Pb₃PuO₆ (R3̄) was studied in r2SCAN+U, where its μ_0M_s equals 0.14 T.